Computed values

Task: estimate the PBEsol result for Ni2V2N (space group P4/mmm).
Answer: D_calc 7.208 g/cm3, mean nearest-neighbour (NN) spacing 2.030 Å, unit-cell edge length a 3.825 Å, unit-cell parameter c 3.673 Å and avg. NN distance at the V site (2 neighbors) 1.912 Å

Q: What does PBE give for HfGeTi2O8 (space group P422)?
A: The D_calc is 6.484 g/cm3, the mean nearest-neighbour (NN) spacing is 1.933 Å, the unit-cell edge length a is 4.996 Å, the unit-cell parameter c is 4.872 Å and the avg. NN distance at the Ge site (8 neighbors) is 2.125 Å.

Q: What does PBEsol give for HfTiN2 (space group P-6m2)?
A: The D_calc is 9.912 g/cm3, the mean nearest-neighbour (NN) spacing is 2.192 Å, the unit-cell edge length a is 2.978 Å, the unit-cell parameter c is 5.548 Å and the avg. NN distance at the Ti site (6 neighbors) is 2.175 Å.

Task: estimate the PBE result for Mg14AlGa (space group P-6m2).
Answer: D_calc 2.074 g/cm3, mean nearest-neighbour (NN) spacing 3.108 Å, unit-cell edge length a 6.319 Å, unit-cell parameter c 10.12 Å and avg. NN distance at the Ga site (12 neighbors) 3.129 Å

Task: estimate the rev-vdW-DF2 result for Bi2MnS4 (space group R-3m).
Answer: D_calc 6.096 g/cm3, mean nearest-neighbour (NN) spacing 2.675 Å, unit-cell edge length a 3.918 Å, unit-cell parameter c 36.95 Å and avg. NN distance at the S site (3 neighbors) 2.668 Å

Task: estimate the PBEsol result for PbGe7 (space group P3m1).
Answer: D_calc 5.992 g/cm3, mean nearest-neighbour (NN) spacing 2.493 Å, unit-cell edge length a 4.098 Å, unit-cell parameter c 13.64 Å and avg. NN distance at the Pb site (4 neighbors) 2.654 Å

Task: estimate the PBE result for InGa2P3 (space group Cm).
Answer: D_calc 4.240 g/cm3, mean nearest-neighbour (NN) spacing 2.413 Å, unit-cell edge length a 14.87 Å, b 3.985 Å, unit-cell parameter c 9.539 Å and ∠(a, c) of the conventional cell 105.8 °

Q: What does PBE give for SnSiC2 (space group P3m1) (P3m1 ordering, 12% unlike pairs)?
A: The D_calc is 5.297 g/cm3, the mean nearest-neighbour (NN) spacing is 1.996 Å, the unit-cell edge length a is 3.349 Å and the unit-cell parameter c is 22.05 Å.

Task: estimate the PBE result for Co4YBa2O8 (space group Cmmm).
Answer: D_calc 6.006 g/cm3, mean nearest-neighbour (NN) spacing 2.043 Å, unit-cell edge length a 3.800 Å, b 26.42 Å, unit-cell parameter c 4.006 Å and avg. NN distance at the Co site (4 neighbors) 1.925 Å

Task: estimate the PBE+D3(BJ) result for ScBP2 (space group P3m1).
Answer: D_calc 3.490 g/cm3, mean nearest-neighbour (NN) spacing 2.245 Å, unit-cell edge length a 3.286 Å, unit-cell parameter c 17.97 Å and mean distance between the Sc site and its first-shell neighbors 2.592 Å

Task: estimate the PBE result for Zn5CuTe6 (space group P3m1).
Answer: D_calc 5.541 g/cm3, mean nearest-neighbour (NN) spacing 2.649 Å, unit-cell edge length a 4.318 Å, unit-cell parameter c 21.45 Å and avg. NN distance at the Cu site (4 neighbors) 2.614 Å

Task: estimate the PBE+D3(BJ) result for In2SeS (space group Cm).
Answer: D_calc 5.106 g/cm3 and mean nearest-neighbour (NN) spacing 2.598 Å

Task: estimate the PBE+D3(BJ) result for V2S2SeTe (space group P3m1).
Answer: D_calc 5.531 g/cm3, mean nearest-neighbour (NN) spacing 2.449 Å, unit-cell edge length a 3.247 Å, unit-cell parameter c 12.25 Å and avg. NN distance at the V site (6 neighbors) 2.471 Å

Task: estimate the PBEsol result for TiNb2Ta2N5 (space group C2/m).
Answer: D_calc 10.74 g/cm3, mean nearest-neighbour (NN) spacing 2.143 Å, unit-cell edge length a 10.15 Å, b 3.060 Å, unit-cell parameter c 7.635 Å and ∠(a, c) of the conventional cell 119.8 °

Task: estimate the PBEsol result for InAgPdCu (space group F-43m).
Answer: D_calc 10.40 g/cm3, mean nearest-neighbour (NN) spacing 2.730 Å, unit-cell edge length a 6.306 Å and avg. NN distance at the Cu site (8 neighbors) 2.730 Å

Task: estimate the PBEsol result for SnTiBa2Se6 (space group P4/mmm).
Answer: D_calc 5.556 g/cm3, mean nearest-neighbour (NN) spacing 2.747 Å, unit-cell edge length a 5.138 Å, unit-cell parameter c 10.36 Å and avg. NN distance at the Ti site (6 neighbors) 2.536 Å

Q: What does rVV10 give for NbSnSe3Te (space group P3m1)?
A: The D_calc is 6.149 g/cm3, the mean nearest-neighbour (NN) spacing is 2.769 Å, the unit-cell edge length a is 3.760 Å, the unit-cell parameter c is 12.71 Å and the avg. NN distance at the Sn site (6 neighbors) is 2.807 Å.

Task: estimate the rev-vdW-DF2 result for MnGeO2 (space group P4mm).
Answer: D_calc 4.856 g/cm3, mean nearest-neighbour (NN) spacing 2.001 Å, unit-cell edge length a 3.824 Å, unit-cell parameter c 3.732 Å and avg. NN distance at the Mn site (4 neighbors) 1.936 Å

Q: What does PBE give for TiWCu2 (space group Pmm2)?
A: The D_calc is 10.35 g/cm3, the mean nearest-neighbour (NN) spacing is 2.668 Å, the unit-cell edge length a is 2.681 Å, the b is 4.579 Å, the unit-cell parameter c is 4.690 Å and the avg. NN distance at the W site (12 neighbors) is 2.726 Å.

Task: estimate the PBE result for zinc-blende aluminum arsenide (biaxial ε∥ = -3%, (001) plane).
Answer: D_calc 3.717 g/cm3, mean nearest-neighbour (NN) spacing 2.456 Å, min. Al–1NN distance 2.456 Å, largest Al–ligand distance in the first coordination shell 2.456 Å and out-of-plane strain ε⊥ for the (001) orientation 2.758 %
When unstrained AlAs (zincblende, F-43m) is measured, the density is 3.76 g/cm³ (calculated from lattice parameter).

Task: estimate the PBEsol result for Al2GaScO6 (space group Cm).
Answer: D_calc 4.163 g/cm3, mean nearest-neighbour (NN) spacing 1.840 Å, unit-cell edge length a 12.27 Å, b 3.048 Å, unit-cell parameter c 5.796 Å and ∠(a, c) of the conventional cell 103.2 °

Q: What does PBEsol give for nitratine (sodium nitrate) (space group R-3c)?
A: The D_calc is 2.275 g/cm3, the mean nearest-neighbour (NN) spacing is 1.488 Å, the unit-cell edge length a is 5.113 Å and the avg. NN distance at the Na site (6 neighbors) is 2.395 Å.
When NaNO3 (R-3c) is measured, the density is 2260 kg/m³ (solid) and a = 5.07, c = 16.829 Å (soda niter (calcite type), 298 K, X-ray diffraction).

Q: What does PBE give for AuPdZn2 (space group Fm-3m)?
A: The D_calc is 11.79 g/cm3, the mean nearest-neighbour (NN) spacing is 2.708 Å, the unit-cell edge length a is 6.254 Å and the avg. NN distance at the Pd site (8 neighbors) is 2.708 Å.

Q: What does PBEsol give for In3SrLiP4 (space group P-43m)?
A: The D_calc is 4.021 g/cm3, the mean nearest-neighbour (NN) spacing is 2.562 Å, the unit-cell edge length a is 6.149 Å and the avg. NN distance at the Li site (4 neighbors) is 2.477 Å.